Compound & Symmetry & Case & Method & Volume [Å³ per atom] \\
\hline
CdSnP2 & Pmc21 & - & LDA & 24.3 \\
LiCo$_{3}$O$_{4}$ & C2/m, no. 12 & - & r²SCAN+U & 9.2 \\
NaCa$_{2}$Sn$_{2}$Bi & P4mm, no. 99 & spin-paired calculation & r2SCAN & 28.2 \\
Na$_{2}$PtCuH$_{6}$ & Fm$\bar{3}$m, no. 225 & - & r2SCAN & 9.0 \\
BaAl$_{2}$O(BO$_{3}$)$_{2}$ & R32, no. 155 & - & HSE06 & 14.9 \\
Nb$_{2}$MoB & Cmcm, no. 63 & - & r2SCAN & 14.2 \\
L21 Cu$_{2}$ZrAl & - & - & r2SCAN & 14.9 \\
Cs$_{2}$VSbO$_{6}$ & P2$_{1}$/m, no. 11 & - & r2SCAN & 19.3 \\
potassium hexafluorostannate (K$_{2}$SnF$_{6}$) & P$\bar{3}$m1, no. 164 & - & r2SCAN & 15.2 \\
LaScGe & I4/mmm, no. 139 & - & r2SCAN & 26.1 \\
La$_{6}$PbBi & Fm$\bar{3}$m, no. 225 & - & r2SCAN & 32.8 \\
LaNi$_{2}$As$_{2}$ & I4/mmm, no. 139 & - & r2SCAN & 17.4 \\
Ar$_{2}$Hg & P$\bar{3}$m1, no. 164 & - & r²SCAN+rVV10 & 33.1 \\
NaLiNi2Ge2 & P4mm & - & r2SCAN & 17.2 \\
CsCu$_{2}$S$_{2}$ & P4/mbm, no. 127 & - & r²SCAN+rVV10 & 26.7 \\
Mg$_{2}$BeAsN & P4/mmm, no. 123 & - & r2SCAN & 13.1 \\